DFT results

According to DFT (PBEsol), O_C in Nb2AlC MAX phase (#194) (site fraction 1/8) has a ΔE_sub of -1.49 eV.

At the MACE-MPA-0 (machine-learned potential) level, Hf_In in damiaoite (PtIn2) (site fraction 1/16) shows a ΔE_sub of -0.73 eV.

According to hybrid DFT (HSE06), Sn_Ge (site 2 of 3) in Ti3Nb3Ge4 (#5) (site fraction 1/12) has a ΔE_sub of 1.62 eV.

According to hybrid DFT (HSE06), Zn substituting for Ga (next to 4 As) in GaAlAsSb (R3m) (1 in 8) (remark: doubtful: it includes the strain energy of another functional's geometry) has a ΔE_sub of 0.58 eV.

According to AM05, Hg_Cu in LuCu2O4 (#88) (site fraction 1/8) (remark: doubtful: it includes the strain energy of another functional's geometry) has a ΔE_sub of 0.87 eV.

According to r2SCAN+SOC, Cd substituting for In (12-fold site) in YAgIn5 (P4/mmm) (1 in 20) has a ΔE_sub of -0.04 eV.

According to MACE-MPA-0 (machine-learned potential), I_S (site 5 of 7) in Cd5Zn3S7Se (#156) (site fraction 1/21) has a ΔE_sub of 0.55 eV.

At the BEEF-vdW level, Mn_Zn (site 3 of 4) in Cd3Zn4O7 (#8) (site fraction 1/12) (remark: doubtful: it includes the strain energy of another functional's geometry) shows a ΔE_sub of -0.16 eV.